r²SCAN on r²SCAN+rVV10 geometries predicts that a surface Cu atom (bonded to O, and to N of the adsorbate; 0.3 Å below the adsorbate-free surface's top heavy atom) beside intact adsorbed SiMe3(NMe2) on bare Cu2O(111) (coverage 0.81 per nm²) (remark: another termination may be more stable; the surface is metastable, as it has a lower form) has a ground-state Bader charge of Cu of 0.53 e and a Bader charge of Cu with the core hole (hole charge included) of 1.10 e.